Calculated properties

compound, space group, system, functional, result
WNbTe4, P-6m2, -, DFT-LDA, density of states within about 0.2 eV of the Fermi level 0.574 states/eV per atom
lutetium rhodium cobalt carbide Lu2RhCoC2, Pmmm, (100)-plane biaxial strain: +1.5%, DFT (PBEsol), "density of states within about 0.2 eV of the Fermi level 0.563 states/eV per atom; energy relative to the unstrained cell 7.887 meV/atom; mean in-plane stress, positive in tension 5.632 GPa"
tantalum niobium molybdenum phosphide Ta2NbMoP4, P3m1, "under biaxial strain of +4.5% in the (0001) plane, other dimensions fixed", DFT (PBEsol), "density of states within about 0.2 eV of the Fermi level 0.324 states/eV per atom; energy relative to the unstrained cell 73.73 meV/atom; mean in-plane stress, positive in tension 15.88 GPa"
TiAl2, Cmmm, -, DFT (PBE), density of states within about 0.2 eV of the Fermi level 0.443 states/eV per atom